Calculated properties

Task: estimate the WC result for Sr₃Pb₃N₂Bi₂ (P6̄m2) (1/1 SL).
Answer: DOS within ~0.4 eV of E_F 0.180 states/eV per atom

Q: What does r2SCAN meta-GGA give for TiTaRe₂Mo₂ (Imm2) (1/1 SL)?
A: The heat of formation is -0.09 eV atom⁻¹.

Task: estimate the HSE12 result for CaLaSe₂ (P4/mmm).
Answer: DOS within ~0.4 eV of E_F 0.268 states/eV per atom

Task: estimate the GGA-PBEsol result for PtRhIn₄ (Pmmn) (2/2 SL) (remark: doubtful: the k-mesh, or the interpolation on it, may be too coarse).
Answer: DOS within ~0.4 eV of E_F 0.426 states/eV per atom

Task: estimate the r2SCAN meta-GGA result for V₄MnCrAl₂ (Pmmm) (2/2 SL).
Answer: calculated density 5.910 g/cc, average nearest-neighbour interatomic distance 2.380 Å, a-axis lattice constant 4.647 Å, cell parameter along the b axis 4.656 Å, unit-cell edge length c 9.470 Å and mean Mn–neighbor distance (14 nearest neighbors) 2.711 Å

Q: What does HSE06 hybrid DFT give for Rb₂CuP (Cmcm)?
A: The atomic volume is 29.8 A^3/atom.

Task: estimate the r2SCAN+rVV10 result for YNiPtB₂C (Cmmm) (2/2 SL).
Answer: heat of formation -0.65 eV atom⁻¹

Q: What does r2SCAN+rVV10 give for Ta2Mo2CoIrRh2 (Pmmm) (1 + 1 superlattice)?
A: The atomic volume is 14.6 A^3/atom.